Computed values

With DFT (r2SCAN), we obtain for Cu$_{6}$Pd$_{5}$Pt in C2/m a mean Bader charge on palladium atoms of -0.19 e, a mean Bader charge on platinum atoms of -0.47 e and a mean Bader charge on copper atoms of 0.24 e.
Calculations on Ge$_{3}$Pd$_{2}$ in Pnma with DFT (r2SCAN) yield a CIELAB lightness L* of 81, an a* (CIELAB colour) of 0.00, a b* coordinate in CIELAB colour space of 1 and a metric chroma C*$_{ab}$ of 1.